First-principles data

orthorhombic Ru3PtGa4 [No. 47] was studied in DFT (r2SCAN), where its imaginary dielectric function ε2 (interband only) at 3 eV equals 13 and its imaginary dielectric function ε2 (interband only) at 5 eV equals 6.8.
Ag2In [Cmcm] was studied in DFT (r2SCAN), where its imaginary dielectric function ε2 (interband only) at 0.5 eV equals 28, its imaginary dielectric function ε2 (interband only) at 0.75 eV equals 33, its imaginary dielectric function ε2 (interband only) at 1 eV equals 21, its imaginary dielectric function ε2 (interband only) at 1.25 eV equals 15, its imaginary dielectric function ε2 (interband only) at 1.5 eV equals 14 and its imaginary dielectric function ε2 (interband only) at 2 eV equals 16.
Within DFT (r2SCAN), tetragonal Y5IrSe4 [No. 139] is found to have an imaginary dielectric function ε2 (interband only) at 3 eV of 6.7 and an imaginary dielectric function ε2 (interband only) at 5 eV of 7.9.
PrRu2B2 [Fddd] was studied in DFT (r2SCAN), where its imaginary dielectric function ε2 (interband only) at 3 eV equals 14 and its imaginary dielectric function ε2 (interband only) at 5 eV equals 9.2.